Ba2CoPdN in P4/mmm was studied in DFT (r2SCAN), where its plasma frequency equals 1.78 eV, its Fermi-surface rms average of vF equals 2.88 ×10⁵ m/s, its electrical resistivity times electron MFP equals 54.9 ×10⁻¹⁶ Ω m², its ħω_p,min equals 1.52 eV, its highest plasma frequency ωp in any direction equals 2.21 eV and its product of bulk resistivity and mean free path (ρ0λ) along the optimal axis equals 28.9 ×10⁻¹⁶ Ω m².
Within r2SCAN+rVV10, Cs3Tl2Te4 in C2/c is found to have a plasma frequency of 1.37 eV, a Fermi-surface rms average of vF of 3.24 ×10⁵ m/s, an electrical resistivity times electron MFP of 87.0 ×10⁻¹⁶ Ω m², a ħω_p,min of 0.15 eV, a highest plasma frequency ωp in any direction of 2.32 eV and a product of bulk resistivity and mean free path (ρ0λ) along the optimal axis of 30.4 ×10⁻¹⁶ Ω m².
Within DFT (r2SCAN), Ca8Pt2In in C2/m is found to have a plasma frequency of 2.44 eV, a Fermi-surface rms average of vF of 3.44 ×10⁵ m/s, an electrical resistivity times electron MFP of 30.3 ×10⁻¹⁶ Ω m², a ħω_p,min of 2.27 eV, a highest plasma frequency ωp in any direction of 2.73 eV and a product of bulk resistivity and mean free path (ρ0λ) along the optimal axis of 25.0 ×10⁻¹⁶ Ω m².
Within DFT (r2SCAN), Ta3CoB7 in Cmcm is found to have a plasma frequency of 3.53 eV, a Fermi-surface rms average of vF of 3.52 ×10⁵ m/s, an electrical resistivity times electron MFP of 15.2 ×10⁻¹⁶ Ω m², a ħω_p,min of 3.38 eV, a highest plasma frequency ωp in any direction of 3.72 eV and a product of bulk resistivity and mean free path (ρ0λ) along the optimal axis of 13.6 ×10⁻¹⁶ Ω m².
Within DFT (r2SCAN), Fe2B7 in Pbam is found to have a plasma frequency of 1.43 eV, a Fermi-surface rms average of vF of 1.78 ×10⁵ m/s, an electrical resistivity times electron MFP of 47.2 ×10⁻¹⁶ Ω m², a ħω_p,min of 1.01 eV, a highest plasma frequency ωp in any direction of 1.62 eV and a product of bulk resistivity and mean free path (ρ0λ) along the optimal axis of 35.6 ×10⁻¹⁶ Ω m².
Within DFT (r2SCAN), La2Cu4AuSn3 in P-4m2 is found to have a plasma frequency of 4.17 eV, a Fermi-surface rms average of vF of 5.52 ×10⁵ m/s, an electrical resistivity times electron MFP of 19.1 ×10⁻¹⁶ Ω m², a ħω_p,min of 3.22 eV, a highest plasma frequency ωp in any direction of 4.57 eV and a product of bulk resistivity and mean free path (ρ0λ) along the optimal axis of 16.3 ×10⁻¹⁶ Ω m².
Within DFT (r2SCAN), La3PtCu3 in Imm2 is found to have a plasma frequency of 3.32 eV, a Fermi-surface rms average of vF of 3.50 ×10⁵ m/s, an electrical resistivity times electron MFP of 16.6 ×10⁻¹⁶ Ω m², a ħω_p,min of 3.03 eV, a highest plasma frequency ωp in any direction of 3.67 eV and a product of bulk resistivity and mean free path (ρ0λ) along the optimal axis of 14.3 ×10⁻¹⁶ Ω m².
CaAlSi in I41md was studied in DFT (r2SCAN), where its plasma frequency equals 4.01 eV, its Fermi-surface rms average of vF equals 6.23 ×10⁵ m/s, its electrical resistivity times electron MFP equals 19.7 ×10⁻¹⁶ Ω m², its ħω_p,min equals 3.60 eV, its highest plasma frequency ωp in any direction equals 4.20 eV and its product of bulk resistivity and mean free path (ρ0λ) along the optimal axis equals 18.5 ×10⁻¹⁶ Ω m².
MnNiRhSn in F-43m was studied in DFT (r2SCAN), where its plasma frequency equals 6.08 eV, its Fermi-surface rms average of vF equals 4.84 ×10⁵ m/s, its electrical resistivity times electron MFP equals 8.62 ×10⁻¹⁶ Ω m² and its transport spin polarization Pt equals 62 %.
Within DFT (r2SCAN), NbV2Mo3 in P4/mmm is found to have a plasma frequency of 7.33 eV, a Fermi-surface rms average of vF of 7.15 ×10⁵ m/s, an electrical resistivity times electron MFP of 6.95 ×10⁻¹⁶ Ω m², a ħω_p,min of 6.46 eV, a highest plasma frequency ωp in any direction of 7.73 eV and a product of bulk resistivity and mean free path (ρ0λ) along the optimal axis of 6.29 ×10⁻¹⁶ Ω m².
Within DFT (r2SCAN), RhPd5Pt6 in Immm is found to have a plasma frequency of 5.60 eV, a Fermi-surface rms average of vF of 3.64 ×10⁵ m/s, an electrical resistivity times electron MFP of 7.10 ×10⁻¹⁶ Ω m², a ħω_p,min of 5.37 eV, a highest plasma frequency ωp in any direction of 5.87 eV and a product of bulk resistivity and mean free path (ρ0λ) along the optimal axis of 6.65 ×10⁻¹⁶ Ω m².
BaRhIrCu in R3m was studied in DFT (r2SCAN), where its plasma frequency equals 4.00 eV, its Fermi-surface rms average of vF equals 4.73 ×10⁵ m/s, its electrical resistivity times electron MFP equals 17.6 ×10⁻¹⁶ Ω m², its ħω_p,min equals 1.49 eV, its highest plasma frequency ωp in any direction equals 4.78 eV and its product of bulk resistivity and mean free path (ρ0λ) along the optimal axis equals 12.2 ×10⁻¹⁶ Ω m².
Within DFT (r2SCAN), Zr2MnFe in P4/mmm is found to have a plasma frequency of 5.27 eV, a Fermi-surface rms average of vF of 4.49 ×10⁵ m/s, an electrical resistivity times electron MFP of 8.55 ×10⁻¹⁶ Ω m², a ħω_p,min of 5.11 eV, a highest plasma frequency ωp in any direction of 5.35 eV and a product of bulk resistivity and mean free path (ρ0λ) along the optimal axis of 8.01 ×10⁻¹⁶ Ω m².
Within DFT (r2SCAN), MnPt9Sb2 in P4/mmm is found to have a plasma frequency of 2.26 eV, a Fermi-surface rms average of vF of 2.93 ×10⁵ m/s, an electrical resistivity times electron MFP of 31.2 ×10⁻¹⁶ Ω m², a ħω_p,min of 1.84 eV, a highest plasma frequency ωp in any direction of 2.44 eV and a product of bulk resistivity and mean free path (ρ0λ) along the optimal axis of 27.1 ×10⁻¹⁶ Ω m².
La2PtCu3 in Fmmm was studied in DFT (r2SCAN), where its plasma frequency equals 4.24 eV, its Fermi-surface rms average of vF equals 4.28 ×10⁵ m/s, its electrical resistivity times electron MFP equals 12.9 ×10⁻¹⁶ Ω m², its ħω_p,min equals 3.69 eV, its highest plasma frequency ωp in any direction equals 4.54 eV and its product of bulk resistivity and mean free path (ρ0λ) along the optimal axis equals 11.4 ×10⁻¹⁶ Ω m².
A15 V3Ga in Pm-3n was studied in DFT (r2SCAN), where its plasma frequency equals 2.31 eV, its Fermi-surface rms average of vF equals 1.86 ×10⁵ m/s and its electrical resistivity times electron MFP equals 18.8 ×10⁻¹⁶ Ω m².
SrAg6Au6 in Immm was studied in DFT (r2SCAN), where its plasma frequency equals 5.51 eV, its Fermi-surface rms average of vF equals 9.32 ×10⁵ m/s, its electrical resistivity times electron MFP equals 16.0 ×10⁻¹⁶ Ω m², its ħω_p,min equals 5.21 eV, its highest plasma frequency ωp in any direction equals 5.86 eV and its product of bulk resistivity and mean free path (ρ0λ) along the optimal axis equals 14.4 ×10⁻¹⁶ Ω m².
Within DFT (r2SCAN), SrScZn17 in R3m is found to have a plasma frequency of 3.91 eV, a Fermi-surface rms average of vF of 6.03 ×10⁵ m/s, an electrical resistivity times electron MFP of 20.9 ×10⁻¹⁶ Ω m², a ħω_p,min of 3.64 eV, a highest plasma frequency ωp in any direction of 4.05 eV and a product of bulk resistivity and mean free path (ρ0λ) along the optimal axis of 19.5 ×10⁻¹⁶ Ω m².
ZrCo4B4 in P42/n was studied in DFT (r2SCAN), where its plasma frequency equals 1.36 eV, its Fermi-surface rms average of vF equals 1.81 ×10⁵ m/s, its electrical resistivity times electron MFP equals 54.5 ×10⁻¹⁶ Ω m², its ħω_p,min equals 1.13 eV, its highest plasma frequency ωp in any direction equals 1.47 eV and its product of bulk resistivity and mean free path (ρ0λ) along the optimal axis equals 49.8 ×10⁻¹⁶ Ω m².
Within DFT (r2SCAN), Zr4CP2N in P-3m1 is found to have a plasma frequency of 3.65 eV, a Fermi-surface rms average of vF of 4.57 ×10⁵ m/s, an electrical resistivity times electron MFP of 17.6 ×10⁻¹⁶ Ω m², a ħω_p,min of 2.32 eV, a highest plasma frequency ωp in any direction of 4.16 eV and a product of bulk resistivity and mean free path (ρ0λ) along the optimal axis of 13.9 ×10⁻¹⁶ Ω m².
MgAg4Zn2Ga2 in C2/m was studied in DFT (r2SCAN), where its plasma frequency equals 6.44 eV, its Fermi-surface rms average of vF equals 9.98 ×10⁵ m/s, its electrical resistivity times electron MFP equals 12.5 ×10⁻¹⁶ Ω m², its ħω_p,min equals 5.80 eV, its highest plasma frequency ωp in any direction equals 6.87 eV and its product of bulk resistivity and mean free path (ρ0λ) along the optimal axis equals 10.9 ×10⁻¹⁶ Ω m².
FrPbSb in C2/m was studied in r2SCAN+rVV10, where its plasma frequency equals 1.08 eV, its Fermi-surface rms average of vF equals 3.88 ×10⁵ m/s, its electrical resistivity times electron MFP equals 182 ×10⁻¹⁶ Ω m², its ħω_p,min equals 0.62 eV, its highest plasma frequency ωp in any direction equals 1.33 eV and its product of bulk resistivity and mean free path (ρ0λ) along the optimal axis equals 125 ×10⁻¹⁶ Ω m².
Co4Al in I4/m was studied in DFT (r2SCAN), where its plasma frequency equals 6.26 eV, its Fermi-surface rms average of vF equals 5.19 ×10⁵ m/s, its electrical resistivity times electron MFP equals 8.99 ×10⁻¹⁶ Ω m², its ħω_p,min equals 6.07 eV, its highest plasma frequency ωp in any direction equals 6.63 eV and its product of bulk resistivity and mean free path (ρ0λ) along the optimal axis equals 6.67 ×10⁻¹⁶ Ω m².
Within DFT (r2SCAN), Ag7In2Ga2 in C2/m is found to have a plasma frequency of 5.65 eV, a Fermi-surface rms average of vF of 8.73 ×10⁵ m/s, an electrical resistivity times electron MFP of 14.3 ×10⁻¹⁶ Ω m², a ħω_p,min of 5.25 eV, a highest plasma frequency ωp in any direction of 5.96 eV and a product of bulk resistivity and mean free path (ρ0λ) along the optimal axis of 13.1 ×10⁻¹⁶ Ω m².
Within DFT (r2SCAN), EuMgCdTl in F-43m is found to have a plasma frequency of 4.44 eV, a Fermi-surface rms average of vF of 7.32 ×10⁵ m/s and an electrical resistivity times electron MFP of 18.5 ×10⁻¹⁶ Ω m².
Within DFT (r2SCAN), CrFe2 in P-3m1 is found to have a plasma frequency of 5.24 eV, a Fermi-surface rms average of vF of 3.81 ×10⁵ m/s, an electrical resistivity times electron MFP of 7.58 ×10⁻¹⁶ Ω m², a ħω_p,min of 4.78 eV, a highest plasma frequency ωp in any direction of 6.04 eV and a product of bulk resistivity and mean free path (ρ0λ) along the optimal axis of 5.94 ×10⁻¹⁶ Ω m².
LaYIrGa in Amm2 was studied in DFT (r2SCAN), where its plasma frequency equals 3.62 eV, its Fermi-surface rms average of vF equals 4.06 ×10⁵ m/s, its electrical resistivity times electron MFP equals 16.9 ×10⁻¹⁶ Ω m², its ħω_p,min equals 2.47 eV, its highest plasma frequency ωp in any direction equals 4.52 eV and its product of bulk resistivity and mean free path (ρ0λ) along the optimal axis equals 11.5 ×10⁻¹⁶ Ω m².
Ta3Se4S2 in P3m1 was studied in r2SCAN+rVV10, where its plasma frequency equals 1.97 eV, its Fermi-surface rms average of vF equals 2.68 ×10⁵ m/s, its electrical resistivity times electron MFP equals 37.3 ×10⁻¹⁶ Ω m², its ħω_p,min equals 1.09 eV, its highest plasma frequency ωp in any direction equals 2.29 eV and its product of bulk resistivity and mean free path (ρ0λ) along the optimal axis equals 28.1 ×10⁻¹⁶ Ω m².
Within DFT (r2SCAN), Nb3AuC in Cmcm is found to have a plasma frequency of 2.93 eV, a Fermi-surface rms average of vF of 2.70 ×10⁵ m/s, an electrical resistivity times electron MFP of 16.8 ×10⁻¹⁶ Ω m², a ħω_p,min of 2.13 eV, a highest plasma frequency ωp in any direction of 3.77 eV and a product of bulk resistivity and mean free path (ρ0λ) along the optimal axis of 11.0 ×10⁻¹⁶ Ω m².
TaW3Mo8 in Cmmm was studied in DFT (r2SCAN), where its plasma frequency equals 7.07 eV, its Fermi-surface rms average of vF equals 8.11 ×10⁵ m/s, its electrical resistivity times electron MFP equals 8.35 ×10⁻¹⁶ Ω m², its ħω_p,min equals 6.94 eV, its highest plasma frequency ωp in any direction equals 7.24 eV and its product of bulk resistivity and mean free path (ρ0λ) along the optimal axis equals 7.68 ×10⁻¹⁶ Ω m².
Within DFT (r2SCAN), HoNi2B2C in I4/mmm is found to have a plasma frequency of 4.77 eV, a Fermi-surface rms average of vF of 3.99 ×10⁵ m/s, an electrical resistivity times electron MFP of 9.90 ×10⁻¹⁶ Ω m², a ħω_p,min of 4.40 eV, a highest plasma frequency ωp in any direction of 4.94 eV and a product of bulk resistivity and mean free path (ρ0λ) along the optimal axis of 9.31 ×10⁻¹⁶ Ω m².
Within DFT (r2SCAN), ScRuRhIn in F-43m is found to have a plasma frequency of 4.87 eV, a Fermi-surface rms average of vF of 4.89 ×10⁵ m/s and an electrical resistivity times electron MFP of 10.5 ×10⁻¹⁶ Ω m².